DFT results

terbium dodecaboride (space group Fm-3m); r2SCAN; ΔHf -0.27 eV/atom
W8GaSc7Sr16O48 (space group P-1); HSE06; ΔHf -2.89 eV/atom
titanium niobate (space group P1); r2SCAN; ΔHf -3.02 eV/atom
CuScO2 (space group R-3m); r2SCAN; ΔHf -2.31 eV/atom
BaY2PdO5 (space group P4/mbm); HSEsol; ΔHf -2.92 eV/atom
Hg3Se2S (space group Cc); r2SCAN+rVV10; ΔHf -0.22 eV/atom
ordered Hg0.2Cd0.8Te (space group R3m); r2SCAN; ΔHf -0.50 eV/atom
Zr4NaTe2Se6 (space group C2/m); r2SCAN; ΔHf -1.46 eV/atom